DFT results

Formula  Symmetry  System  Method  Remark  Result
amorphous multicomponent oxide with In, Ga and Zn cations in a mole ratio of 1:1:4  -  O atom (bonded to 3 In and 1 Zn; 3.16 Å from the defect) at an O vacancy holding one H (charge -1; as H on metal; the missing O was bonded to 4 Zn; nearest metals Zn at 1.5 Å, Zn at 1.7 Å, In at 2.1 Å, Zn at 2.7 Å and Zn at 3.3 Å)  LAK on r²SCAN geometries  such values missed their lab check; a learned potential made the glass; it may ionize in a larger cell; metals trap two of the electrons, and in HSE06 such forms are almost never as stable as charge +1  ¹⁷O C_Q 2.29 MHz
c-boron nitride  -  P_{i} center  HSE06  -  P–N nearest-neighbour bond length for charge -1 1.52 Å
HfO2  Pca21  C on O's site, charge +1, spin 1/2, on the O site with 4 Hf at a mean 2.18 Å, about C1 symmetry, nucleus: C with 1 O at 1.44 Å and 4 Hf at 2.22 to 2.51 Å, part of the defect and with the most spin  DD-PBE0 on HSE06 geometries  the electron may be partly the host's own  ¹³C isotropic hyperfine parameter a_iso 52.5 MHz; ¹³C anisotropic hyperfine parameter b (A∥ = a + 2b) 62.8 MHz; spin density integrated over the atom's Voronoi cell 0.641 electrons
gas-phase reaction Ti(OMe)4 + NH3 → Ti(NH2)(OMe)3 + MeOH  -  -  ωB97M-V//PBE0-D3(BJ) in PySCF  not checked against measurements  reaction enthalpy change, ΔH_rxn (298 K) 63.6 kJ mol⁻¹
abstraction reaction ScBr3 + H → ScBr2 + HBr in the gas phase  -  -  transition-state theory with Eckart tunneling on ωB97M-V//ωB97X-D3(BJ)  not checked against measurements; in ωB97M-V at 300 °C it's limited by the products' separation, so only an upper bound; overstated, as the saddle lies below the reactants  base-10 logarithm of the limiting high-pressure rate constant k_∞ in cm³ molecule⁻¹ s⁻¹ at 100 °C -14.0; base-10 logarithm of the limiting high-pressure rate constant k_∞ in cm³ molecule⁻¹ s⁻¹ at 200 °C -12.6; base-10 logarithm of the limiting high-pressure rate constant k_∞ in cm³ molecule⁻¹ s⁻¹ at 300 °C -11.8; base-10 logarithm of the limiting high-pressure rate constant k_∞ in cm³ molecule⁻¹ s⁻¹ at 400 °C -11.1
the aqueous conversion of [Mn(C3H4N2)(H2O)5]²⁺ (octahedral, sextet, ligand bound by 1 ring N, protonated at ring N) to [Mn(C3H4N2)(H2O)6]²⁺ (pentagonal bipyramidal, sextet, ligand bound by 1 ring N, protonated at ring N)  -  balanced by liquid water; ligand, in any protonation state: imidazole  PBE0-D3(BJ)/SMD//B3LYP-D4 with no outer waters  not checked against measurements  standard Gibbs energy difference (products − reactants) at 25 °C 18.7 kJ mol⁻¹
HfZrO4  Pc  F on O's site next to a vacancy of Zr, polar orthorhombic phase, Hf and Zr in alternate (001) planes, charge -3, on the O site with 2 Zr at 2.04 to 2.16 Å and 1 Hf at 2.13 Å  r2SCAN  such values missed their lab check  O 1s binding energy shift relative to defect-free bulk in the initial-state approximation (single atom 3.7 Å from the defect centre) -0.37 eV
elemental silicon (Si)  -  Mn_{i} center, charge +1, spin 2, about C3v symmetry, nucleus: Si with 4 Si at 2.35 to 2.36 Å, 4.75 Å from the atom with the most spin  HSE06  -  spin density integrated over the atom's Voronoi cell 0.006 electrons; s-orbital spin population in the atom's PAW sphere -0.001 electrons; atomic p spin population ρ_p (PAW sphere) 0.001 electrons; d-orbital spin population in the atom's PAW sphere 0.001 electrons
magnesium-doped wurtzite ZnO (50% of cation sites)  -  (0001) film, biaxial strain ε = 0%, one quasi-random cation arrangement in a Zn24Mg24O48 cell  LDA  the same calculation in r2SCAN+rVV10 missed its lab check  ordinary component of the high-frequency dielectric tensor, E ⊥ c 3.68; high-frequency dielectric constant parallel to the c axis 3.77
gas-phase dissociative ionization e⁻ + SiF(OEt) → Si(OEt) + F⁺ + 2 e⁻  -  -  PBE0-D3(BJ)//ωB97X-D3(BJ)  not checked against measurements  reaction threshold energy from thermochemistry at 0 K 23.72 eV
CdI2-type cobalt(IV) oxide  -  -  RPBE//rev-vdW-DF2  not checked against measurements; has imaginary modes; open d shells are described poorly without a U  ΔG_f(200 °C) from Co(s) and O2(g, 1 bar), harmonic approximation -0.368 eV/atom; ΔG_f(300 °C) from Co(s) and O2(g, 1 bar), harmonic approximation -0.306 eV/atom; ΔG_f(400 °C) from Co(s) and O2(g, 1 bar), harmonic approximation -0.245 eV/atom
amorphous indium-gallium oxide (2:1 In:Ga)  -  O atom (bonded to 1 In and 2 Ga; 2.58 Å from the defect) at an O vacancy holding two H (charge +2; as one H on metal and a hydroxyl; the missing O was bonded to 3 In and 1 Ga; nearest metals In at 2.1 Å, Ga at 2.1 Å, In at 2.4 Å, In at 2.6 Å and In at 3.3 Å)  r2SCAN  such values missed their lab check; a learned potential made the glass  ¹⁷O C_Q 5.25 MHz; EFG asymmetry parameter η 0.57
Na/Al co-doped zinc-blende ZnO (16.7% Na and 16.7% Al, as fractions of cation sites)  -  zero external stress, random alloy modelled by one Zn32Na8Al8O48 SQS  HSE06 on r²SCAN+rVV10 geometries  not checked against measurements  energy relative to the wurtzite phase 5.4 meV per formula unit
P-for-Ir substitution at the Σ5 (310)[001] symmetric tilt grain boundary in IrAl of CsCl type  -  1 solute atom per 0.85 nm²  PBEsol  not checked against measurements  Δ(2γ_int) per solute atom in the Rice-Wang model, solute at its most stable site on either fracture surface (negative = embrittling) -1.73 eV
anatase cell of 24 TiO2 units in which scandium replaces 2 of the titanium atoms and 1 oxygen atom is missing  -  lowest-energy ordering found, stress-free Pmm2 structure, ideal anatase setting with a ≤ b  LDA  the same calculation in r2SCAN+rVV10 missed its lab check  frequency of the a-polarised soft phonon 253 cm-1; b-axis soft-mode frequency 252 cm-1; soft-mode wavenumber along c 334 cm-1; relative contribution of the soft mode to the lattice dielectric constant along a 0.24; soft-mode share of the b-axis lattice permittivity 0.44; relative weight of the soft mode in the phonon part of the permittivity (E ∥ c) 0.38
the reaction AlHCl2* → AlHCl* + Cl* on Rh(111)  -  -  rev-vdW-DF2  -  transition-state Al–Cl bond length for the bond being broken 2.39 Å; rigid-slab imaginary frequency at the first-order saddle point, given as a positive number 51 cm-1; net adsorbate charge at the transition state from Bader analysis 0.52 e; zero-point vibrational energy correction to the forward reaction barrier -0.01 eV